Calculated properties

La5In [P-62m] was studied in r²SCAN, where its mean imaginary part of the interband dielectric function from 800 to 2500 nm equals 62.
Pd9In2Sn [P4/mmm] was studied in r²SCAN, where its formation energy from the elements equals -0.48 eV per atom.